Relaxed structures from a DFT study of the reaction SiH3N(CH3)2* → N(CH3)2* + SiH3* on Si-terminated NbSi2(10-12) precovered with 6.5 Br per nm²

They can include metastable forms and reference structures, such as a clean host or a free molecule. Learned potentials proposed many of the starting structures, and made any amorphous part.

A slab (Br10Nb27Si60), relaxed in rev-vdW-DF2 with the first 45 atoms held:
97
Lattice="14.3393 0 0 -4.658 10.7008 0 0 0 25" pbc="T T F"
Si 10.837 1.617 6
Si 6.56 2.243 6.037
Si -0.275 5.184 6
Si 9.787 5.81 6.037
Si 2.952 8.751 6
Si -1.325 9.377 6.037
Si 13.782 0.504 6.487
Si 2.67 4.071 6.487
Si 5.897 7.638 6.487
Nb 8.364 0.541 6.881
Si 4.105 1.081 6.863
Nb 11.592 4.108 6.881
Si 7.332 4.648 6.863
Nb 0.479 7.674 6.881
Si 10.559 8.215 6.863
Nb 0.284 2.986 7.313
Nb 3.511 6.553 7.313
Nb 6.738 10.12 7.313
Nb 1.702 0.082 7.744
Nb 4.929 3.648 7.744
Nb 8.156 7.215 7.744
Si 9.119 3.031 7.763
Si -1.993 6.598 7.763
Si 1.234 10.165 7.763
Si 12.238 1.901 8.138
Si 1.126 5.468 8.138
Si 4.353 9.035 8.138
Si 6.803 2.023 8.588
Si 2.526 2.649 8.626
Si 10.03 5.59 8.588
Si 5.753 6.216 8.626
Si -1.082 9.157 8.588
Si 8.981 9.783 8.626
Si 9.748 0.911 9.076
Si -1.364 4.478 9.076
Si 1.863 8.045 9.076
Nb 4.331 0.947 9.47
Si 0.071 1.487 9.451
Nb 7.558 4.514 9.47
Si 3.298 5.054 9.451
Nb 10.785 8.081 9.47
Si 6.525 8.621 9.451
Nb 10.589 3.393 9.901
Nb -0.523 6.96 9.901
Nb 2.704 10.526 9.901
Nb 12.008 0.492 10.271
Si 5.077 3.422 10.326
Nb 0.898 4.078 10.34
Si 8.323 7.003 10.324
Nb 4.13 7.629 10.29
Si -2.802 10.583 10.35
Si 8.208 2.3 10.705
Si 11.389 5.874 10.686
Si 0.337 9.411 10.72
Si 1.756 6.683 11.117
Si 4.958 10.201 11.136
Si 12.846 3.07 11.199
Si 5.96 5.985 11.205
Si 9.17 9.567 11.24
Si 2.672 2.419 11.268
Si 8.934 4.894 11.742
Si 5.739 1.316 11.753
Si -2.142 8.453 11.773
Nb 0.236 1.381 12.035
Nb 3.568 4.993 11.963
Si -0.821 5.41 12.012
Nb 6.736 8.522 11.986
Si 2.606 8.989 12.105
Si 10.427 1.832 12.158
Nb 3.39 0.184 12.441
Nb 6.571 3.785 12.424
Nb 9.803 7.359 12.435
Nb 8.006 0.787 12.84
Nb 11.162 4.382 12.824
Si 12.207 0.201 12.869
Si 4.447 7.517 12.88
Nb 0.17 7.861 12.87
Si 1.267 4.903 12.975
Si 4.231 2.77 13.097
Si 7.431 6.342 13.129
Si -3.641 9.914 13.143
Si 8.85 3.117 13.499
Si -2.225 6.657 13.511
Si 1.056 10.191 13.49
Si 5.249 9.909 13.749
Si 12.481 2.376 13.826
Si 2.41 6.818 13.944
Br 0.679 2.967 14.359
Br 6.41 5.146 14.903
Br 9.771 8.667 14.936
Br 3.572 1.447 14.967
Br 9.897 4.196 15.301
Br -0.997 7.451 15.345
Br 6.924 0.294 15.351
Br 5.594 9.224 15.913
Br 12.342 1.622 16.013
Br 2.743 6.322 16.139
